Crystal  Space group  System  Theory  Remark  Harmonic wavenumber [cm-1]
IGZO  #10  tungsten–oxygen defect pair (W(In)–Oᵢ), Ga and Zn ordered in rows, charge +3, C1 symmetry, local vibrational mode: the only one found about its light atoms, mainly a stretch of O-O  HSE06 at r²SCAN's lattice  its lab check passed, but had no case like this; further local modes may be missing  1079